hydroxylated bixbyite Y₂O₃(111) surface with 3.1 bridging OH groups per nm², O atom (in ClMoO2; bonded to Mo, and to Y of the surface) of reacted MoO2Cl2 (split into ClMoO2 (on O and Y) and Cl (on Y)), at a coverage of 0.52/nm²; r2SCAN ΔSCF on r2SCAN+rVV10 geometries (remark: not checked against measurements; other products may be lower); O 1s BE shift (reference: O attached to Mo in MoO₂Cl₂ vapor) -4.28 eV; O 1s BE shift, initial-state part (reference: O bonded to Mo in gas-phase MoO₂Cl₂) -2.82 eV; O 1s core-level shift minus its initial-state part, relative to O bonded to Mo in gas-phase MoO₂Cl₂ -1.46 eV
alpha-Al2O3 (space group R-3c), Hf on Al's site next to N on O's site, charge -1, spin 1/2, about C1 symmetry, nucleus: Al with 6 O at 1.81 to 1.99 Å, 3.58 Å from the atom with the most spin; DD-PBE0 on HSE06 geometries (remark: the isotropic part lacks core polarization); isotropic ²⁷Al HFCC 16.7 MHz; b(²⁷Al) = (A_∥ − A_iso)/2 0.78 MHz
wurtzite GaN (space group P63mc), As on N's site next to interstitial H, charge 0, spin 1/2, about Cs symmetry, nucleus: N with 4 Ga at 1.93 to 1.95 Å, 4.75 Å from the atom with the most spin, mean of 2 alike; DFT-HSE06 (remark: this charge is never the stable one); smallest-magnitude principal value of the ¹⁴N hyperfine tensor 4.78 MHz; intermediate-magnitude principal value of the ¹⁴N hyperfine tensor 4.80 MHz; ¹⁴N hyperfine A-tensor eigenvalue with the largest absolute value 5.97 MHz; core-polarization correction to the ¹⁴N Fermi-contact hyperfine coupling -0.29 MHz
β-Si₃N₄(0001) with a mixed termination of 6.0 NH₂ nm⁻² and 6.0 NH nm⁻², etch step (*N)2(*NH)Si(OH) + H2O(g) + NH3(g) → (*N)2Si(OH)2···*NH2 + NH3(g) (H2O adding across the Si-N back bond (to *NH), with NH3 as the proton's relay), simulation cell of 1.50 nm²; HSE06-D3(BJ)//r2SCAN+rVV10 (remark: the saddle covers only a later part of the step); calculated thin-slab energy gap at the reaction saddle point, taking surface states into account 4.14 eV
a-In-Zn-O (cation ratio In:Zn = 2:1), In atom (bonded to 6 O at 2.04 to 2.48 Å), sample 8, generated by quenching, no defect introduced; r2SCAN with semicore states (remark: such values missed their lab check, which had only other elements; a learned potential made the glass); ¹¹⁵In C_Q 150 MHz
[Pb(H₃SiO₄)(OH)(H₂O)₂] species in an aqueous medium, seesaw, singlet, ligand bound by 1 O, protonated at O ×3; ligand, in any protonation state: silicate; B3LYP-D4/C-PCM with no outer waters; bond distance R(Pb–O) to the ligand 2.298 Å; Pb–OH distance 2.289 Å; r_min(Pb–O_water) 2.671 Å; length of the longest lead–water bond 2.677 Å
pristine Mo(110), band of the up-and-down vibration of H bonded to three Mo (mixed with the in-plane vibration of H bonded to three Mo; one mode per cell) at the reacting site after the step BH3 → BH2* + H*, in-plane cell area of 1.1 nm²; DFT-PBEsol (remark: not checked against measurements; the product may have lower forms); out-of-plane IR intensity per cell 0.6 km/mol
elementary step IrCl(CO)₃* + B* ⟶ Ir(CO)₃* + BCl* on B-precovered Ir(111) at 21.3 B per nm², in-plane cell area 1.03 nm²; optB88-vdW//rev-vdW-DF2 (remark: the same calculation in rev-vdW-DF2 missed its lab check on clean surfaces' barriers; the surface itself rearranges; an adsorbed state may be short-lived; the search may have missed a lower arrangement of the layer); energy barrier measured from the isolated adsorbed reactants 0.85 eV
MgO (space group Fm-3m), Li on Mg's site next to Sc on Mg's site, charge +1, spin 1/2, about Cs symmetry, nucleus: O with 1 Sc at 2.06 Å, 4 Mg at 2.09 to 2.14 Å and 1 Li at 2.22 Å, 3.01 Å from the atom with the most spin, mean of 2 alike; r2SCAN on HSE06 geometries (remark: HSE06, which gave the structure, may spread the hole too far); e²qQ/h for ¹⁷O -0.80 MHz; ∫(ρ↑ − ρ↓) dV over the atom's Voronoi cell 0.019 electrons
gaseous SiHI, name: iodosilylene; binary-encounter-Bethe (BEB) theory on G0W0 levels//ωB97X-D3(BJ) (remark: not checked against measurements); k_ion (Maxwellian electrons, k_BT = 2 eV) 6.3e-16 m³/s; k_ion (Maxwellian electrons, k_BT = 3 eV) 4.3e-15 m³/s; k_ion (Maxwellian electrons, k_BT = 5 eV) 2.3e-14 m³/s; k_ion (Maxwellian electrons, k_BT = 10 eV) 9.5e-14 m³/s
reaction Ta(HN(CH3)2)(N(CH3)2)4(NH)* → Ta(N(CH3)2)4(NH)* + HN(CH3)2* on N-terminated ε-TaN(10-11); RPBE//rev-vdW-DF2 (remark: this method puts whole depositions too far uphill); reaction energy at infinite separation of the adsorbed species -2.86 eV
CH3OH adsorbed on Rh(111) precovered with 1.9 (MeCp) per nm², 1.57 nm² cell; rev-vdW-DF2; Bader charge on the adsorbate (net) -0.08 e; change in work function due to adsorption 0.16 eV; ω_max of the adsorbate (harmonic) 3257 cm⁻¹
a-Ga-Zn-O (cation ratio Ga:Zn = 1:1), Ga atom (with a share of the trapped electrons; neighbours O at 1.86, 1.90 and 1.94 Å; nearest metal Ga at 2.49 Å; 3.08 Å from the defect) at interstitial H (charge -1; as a hydroxyl; nearest metals Ga at 2.5 Å, Zn at 2.6 Å, Zn at 2.8 Å, Zn at 2.8 Å and Ga at 3.1 Å); DFT-r2SCAN (remark: such values missed their lab check; a learned potential made the glass; metals trap two of the electrons; includes a lasting rearrangement of the glass; the sign means little, as η is near 1); ⁷¹Ga NMR quadrupolar coupling parameter C_Q 15.1 MHz; EFG asymmetry parameter η 0.78
a-In-Ga-O (cation ratio In:Ga = 1:1), Ga atom (bonded to 4 O; 3.66 Å from the defect) at an O vacancy (charge 0; the missing O was bonded to 2 In and 2 Ga; nearest metals In at 2.0 Å, Ga at 2.0 Å, Ga at 2.4 Å, In at 2.9 Å and In at 3.4 Å); DFT-r2SCAN (remark: not checked against measurements; a learned potential made the glass; with the core hole its sign may differ); initial-state contribution to the Ga 1s binding energy shift from the average over Ga atoms in the defect-free film -0.25 eV; change in the atom's initial-state Ga 1s binding energy on introducing the defect 0.06 eV
gaseous Mn(MeCp)(CO)3, name: tricarbonyl(methylcyclopentadienyl)manganese; G0W0@ωB97X-D3(BJ)//ωB97X-D3(BJ) (remark: not checked against measurements); binding energy of occupied level 1, counted from the highest, with levels of like energy grouped 7.9 eV; binding energy of occupied level 2, counted from the highest, with levels of like energy grouped 8.2 eV; binding energy of occupied level 3, counted from the highest, with levels of like energy grouped 9.6 eV; binding energy of occupied level 4, counted from the highest, with levels of like energy grouped 12.9 eV; binding energy of occupied level 5, counted from the highest, with levels of like energy grouped 13.3 eV; binding energy of occupied level 6, counted from the highest, with levels of like energy grouped 13.8 eV
reaction Ni(CO)₄* → Ni(CO)₃* + CO* on Si-terminated NiSi₂(111) whose surface already holds 5.2 CO per nm², in-plane cell area 1.15 nm²; harmonic transition-state theory on r2SCAN+rVV10//rev-vdW-DF2 (remark: the same calculation in rev-vdW-DF2 missed its lab check on clean surfaces' barriers; the surface itself rearranges; any barrier to entering the layer is left out; may be too fast, as any rise to the separated fragments isn't counted); log₁₀ of the reaction probability per gas-surface collision at 300 °C, without blocking by the layer -4.5